Within vdW-DF-cx, Mg2NSc2 (P-3m1) is found to have a volume of 18.5 A^3/atom.
NbC(100) (Fm-3m) on a MgO(100) (Fm-3m) substrate, fit 2 was studied in r²SCAN+rVV10 with HSE06 band edges (remark: this method failed a lab check: a barrier's change between two metals on one substrate), where its ΦBn equals 3.22 eV and its ΦBp equals 3.47 eV.
Within r²SCAN+rVV10, Al(111) (Fm-3m) on top of BaF2(111) (Fm-3m), fit 2 is found to have a shortest interatomic distance across the interface of 1.88 angstrom and an interface dipole (ID) of 1.82 eV.
Within r²SCAN+rVV10, ClFIn2 (Pmc21) is found to have a volume of 24.4 A^3/atom.
Within r²SCAN+rVV10, Ar(100) (Fm-3m) on top of Lu2O3(100) (Ia-3), fit 2 is found to have an ideal work of separation (W_sep) of 0.283 J/m^2, a shortest interatomic distance across the interface of 2.95 angstrom and an interface dipole (ID) of -0.399 eV.
Within r²SCAN+rVV10 with HSE06 band edges, IrO2(110) (P42/mnm) on a ZnF2(100) (P42/mnm) substrate, fit 2 (remark: this method failed a lab check: a barrier's change between two metals on one substrate) is found to have a ΦBn of 1.29 eV and a ΦBp of 4.86 eV.
Ir(111) (Fm-3m) on top of Zn2PN3(100) (Cmc21) was studied in r²SCAN+rVV10, where its shortest interatomic distance across the interface equals 2.20 angstrom and its interface dipole (ID) equals 1.38 eV.
Within HSE06+SOC, the In0.5625Al0.1875Ga0.25As/In0.1875Ga0.8125As0.1875Sb0.8125 heterojunction grown on InP(001) is found to have a CBO (In0.1875Ga0.8125As0.1875Sb0.8125 − In0.5625Al0.1875Ga0.25As) of 0.419 eV, a VBO (In0.5625Al0.1875Ga0.25As − In0.1875Ga0.8125As0.1875Sb0.8125) of -0.863 eV, a theoretical Eg(In0.5625Al0.1875Ga0.25As) of 0.882 eV and a theoretical Eg(In0.1875Ga0.8125As0.1875Sb0.8125) of 0.438 eV.